At the a search for hops corrected in HSE06 (with a learned potential, which alone relaxed some or all structures) level, MgMoO3 (magnesium molybdenum oxide) [P-1] (ion: Cu, by: interstitial, directions: 1) (remark: here with no correction for the supercell's size) shows a HSE06-calculated migration energy E_m of Cu_i along the easiest route of 0.69 eV.

At the HSE06 (on a learned potential's structures, which DFT didn't relax again where its forces were small, with any size correction from that potential's own relaxations, and in B3LYP's lattice) level, Ni2In2O7 [Fd-3m] (ion: Cu, by: interstitial, directions: 1) shows a HSE06-calculated migration energy E_m of Cu_i along the easiest route of 1.61 eV.

According to HSE06 (on a learned potential's structures, which DFT didn't relax again where its forces were small, with any size correction from that potential's own relaxations, and in HSE06's lattice), GaCrV2O6 (gallium chromium vanadium oxide) [R3] (ion: Cu, by: interstitial, directions: 1) (remark: here with no correction for the supercell's size) has a HSE06-calculated migration energy E_m of Cu_i along the easiest route of 2.19 eV.

At the HSE06 (on a learned potential's structures, which DFT didn't relax again where its forces were small, with any size correction from that potential's own relaxations, and in HSE06's lattice) level, La2GaAlO6 (lanthanum gallium aluminum oxide) [R-3] (ion: Cu, by: interstitial, directions: 1) shows a HSE06-calculated migration energy E_m of Cu_i along the easiest route of 0.74 eV.

At the HSE06 (on a learned potential's structures, which DFT didn't relax again where its forces were small, with any size correction from that potential's own relaxations, and in HSE06's lattice) level, BiTaO4 [P-1] shows a HSE06-calculated migration energy E_m of Cu_i along the easiest route of 0.22 eV.

At the a search for hops corrected in HSE06 (with a learned potential, which alone relaxed some or all structures) level, Ni8Co3Mn3O16 (nickel cobalt manganese oxide) [C2/m] (ion: Cu, by: interstitial, directions: 1) shows a HSE06-calculated migration energy E_m of Cu_i along the easiest route of 4.63 eV.

According to a search for hops corrected in HSE06 (with a learned potential, which alone relaxed some or all structures), Mg9In2O12 (magnesium indium oxide) [C2/m] (ion: Cu, by: interstitial, directions: 1) has a HSE06-calculated migration energy E_m of Cu_i along the easiest route of 3.02 eV.